Computed values

A neutral Pt antisite on the Br site (Pt(Br)) in trigonal PtPBr (P3m1) (27 atoms per supercell) was studied in PBE+rVV10L, where its N(E) within ~0.4 eV of EF equals 0.184 states/eV per atom.
The (001) surface of TaNb2CN2 (Immm) (9.4 Å film) was studied in PET-OMat-S (machine-learned potential), where its E_surf equals 1.41 J/m².